Computed values

dielectric-dependent r2SCAN hybrid on r2SCAN geometries gives tantalum interstitial at the 90° Shockley partial in Si (Fd-3m, cubic) (Burgers vector 1/6⟨112⟩, line along ⟨110⟩, glide plane (111), core structure: glide set, with the double-period reconstruction, one defect per 15.4 Å of line) (remark: the same calculation in r2SCAN missed its lab check) a dislocation binding energy of the defect with charge 0, positive if attractive of 0.80 eV.
HSE06 on r2SCAN geometries predicts that N_C at the Si-core Lomer edge dislocation in SiC (F-43m, cubic) (Burgers vector 1/2⟨110⟩, line along ⟨110⟩, glide plane (001), core structure: 5/7 ring, one defect per 12.3 Å of line) (remark: the same calculation in r2SCAN missed its lab check in Si; the crystal between the cell's cores is strongly sheared) has a binding energy to the dislocation (positive = attractive) at a Fermi level 0.34 eV above the VBM of 0.62 eV and a binding energy to the dislocation (positive = attractive) at a Fermi level 2.18 eV above the VBM of 0.62 eV.
DFT (PBEsol) predicts that the Mo vacancy at the 1/2⟨111⟩ 71° mixed dislocation in Mo (Im-3m, cubic) (b = 1/2⟨111⟩, ξ ∥ ⟨111⟩, (110) glide plane, defect repeated periodically every 8.1 Å along the line) (remark: the same calculation in r2SCAN missed its lab check in other metals) has a segregation energy to the dislocation, sign chosen so that positive means attraction of 2.00 eV.
r2SCAN meta-GGA gives a vacant Ga site at the Ga-core 30° Shockley partial dislocation in GaAs (gallium arsenide) (F-43m, cubic) (Burgers vector 1/6⟨112⟩, line along ⟨110⟩, glide plane (111), core structure: glide set, with its core atoms paired along the line, one defect per 16.0 Å of line) (remark: this method missed its lab check in Si; includes the potential of a charged line, which depends on the cell) a binding energy to the dislocation (positive = attractive) for a mid-gap Fermi level, charge state -1 at the core and -2 in the bulk of 1.61 eV, a dislocation binding energy of the defect with charge +1, positive if attractive of 2.21 eV and a dislocation binding energy of the defect with charge -1, positive if attractive of 1.79 eV.